Computed values

Sc5NiAg4, (110) film, about 9 Å thick (on the ordered crystal's own axes) / rev-vdW-DF2 / work function 3.67 eV
YAg8 (I4/mmm) / PET-MAD-S 1.6 (machine-learned potential) / lowest q = 0 optical phonon frequency ν_opt (minus sign if imaginary) 64.29 cm-1
Hg3Se2Te (Pmm2), In-on-Hg substitution (InHg) (site 4 of 4), 1 in 12 / r²SCAN+D4 / calculated energy of the lowest unoccupied state relative to the highest occupied state 0.000 eV
ordered Sc2Si0.5Ge1.5O7 (P1) / DFT (r2SCAN) / average volume per atom 12.1 Å3/atom